Computed values

compound; symmetry; system; method; result; measured
ZrSiO4; No. 141; -; r²SCAN; optical dielectric constant calculated with r2SCAN 3.87; electronic permittivity = 3.84 (zircon, above 10^12 Hz)
Ti2NbC3; No. 62; -; PBEsol; bulk elastic modulus 287 GPa; -
Ba6Au3Sb; Amm2; (031) surface; r²SCAN; surface energy per unit area 0.41 J/m2; -
Bi3InS6; R3m; -; r²SCAN+rVV10; "density 6.16 g/cc; E_hull (compound itself excluded from the hull) 42 meV/atom; E_coh per atom 3.37 eV atom⁻¹"; -